1. CrRu2Pt3 [Amm2, #38]: r²SCAN-L (remark: doubtful: it includes the strain energy of another functional's geometry) energy of mixing from CrRu5 and CrPt5 in the P-62m structure 34.82 meV/atom